DFT results

[DFT (r2SCAN)] Ti8Co2PdSb4 (C2): unit-cell edge length a = 11.45 Å, b = 10.34 Å, length of lattice vector c = 4.926 Å